Q: What does r²SCAN give for Ba3SrMn2O6 (C2)?
A: The theoretical band gap is 0.0 eV.

Task: estimate the PBEsol result for L10 VRh.
Answer: density of states within about 0.2 eV of the Fermi level 1.079 states/eV per atom and mean Fermi velocity 4.435 10⁵ m/s

Task: estimate the LDA result for Y2Zn2Pb (P4/mbm) (remark: doubtful).
Answer: density of states within about 0.2 eV of the Fermi level 0.519 states/eV per atom

Task: estimate the PBEsol+DMFT result for KAgRuCl6 (P312).
Answer: theoretical band gap 0.3 eV

Q: What does HSE06 give for Ba2Ag6In (P-3m1)?
A: The density of states within about 0.2 eV of the Fermi level is 0.402 states/eV per atom.

Q: What does PBEsol give for Sn3Ge12Si (R3m)?
A: The volume is 25 Å³ per atom.

Task: estimate the PBEsol result for BaCo2Si (P63/mmc) ((0001) biaxial strain, ε = -3.6%).
Answer: net magnetic moment 0.2 μB per atom

Task: estimate the evGW0@PBEsol result for Sr2ZrTiO6 (P4/mmm).
Answer: theoretical band gap 4.1 eV

Task: estimate the r²SCAN result for Ag2YAsO4 (P2/m) (lattice fixed to that of Na2YAsO4).
Answer: reflectance at 589 nm 32.76 %, refractive index at 589 nm 3.515, extinction coefficient at 589 nm 0.725, refractive index at 193 nm 1.894 and extinction coefficient at 193 nm 1.254

Q: What does HSE06 give for Fe2Co (Cmcm) (remark: doubtful: it includes the strain energy of another functional's geometry)?
A: The formation energy is -0.2 eV per atom.

Q: What does r2SCAN+D3(BJ) give for thiourea (CH4N2S) phase VI (Pnma) (at 4 GPa)?
A: The mean electron effective mass is 1.64 electron masses.

Task: estimate the PBEsol result for VCu3 (Pmmn).
Answer: bulk modulus 183 GPa